Computed values

La3YO6 in R-3, (21-34) surface, ending in LaO over LaO and La2Y2O8 | r²SCAN | change in distance of the outermost O atoms from the slab midplane on relaxation -0.14 Å | change in distance of the outermost La atoms from the slab midplane on relaxation -0.23 Å
dicobalt boride in I4/mcm, dilute substitutional N on the B site (N_B) | r²SCAN | heat of solution ΔH_sol at the solubility limit 4.39 eV | relaxation volume ΔV_rel 0.3 Å³ per solute atom | μ_solute 0.1 μB
orthorhombic BeSiN2 in Pna21, interstitial Si | HSE | (-/2-) defect level above the top of the valence band 5.54 eV | (-/2-) defect level below the bottom of the conduction band 0.96 eV
(100) cubic Laves phase LaMg2 surface, La-terminated, with 2 Mg beneath | r²SCAN | WF 2.9 eV
tin(IV) sulfite in P2_1/c, interstitial H atom (H_i), in the growth that favours it most | r²SCAN with HSE06 band edges | defect formation energy at mid-gap 1.21 eV
caesium cadmium bromide in P6_3/mmc, substitutional Li on the Cd site (Li_Cd) | r²SCAN+rVV10 with HSE06 band edges (remark: further charges may be stable) | number of unpaired electrons in the 0 charge state 1 | number of unpaired electrons in the -1 charge state 0.00
Mg1 O4 Zn3 in Cm, O interstitial (O_i), in the growth that favours it most | r²SCAN with HSE06 band edges (remark: further charges may be stable) | formation energy (charge 0, Fermi level at VBM) 2.65 eV | formation energy (charge -1, Fermi level at VBM) 5.49 eV | formation energy (charge -2, Fermi level at VBM) 8.04 eV
ThCr2Ge2 in I4/mmm, (101) surface, ending in half a plane of Th over Cr | r²SCAN | mean of the two principal surface stresses (tension positive) 0.1 N/m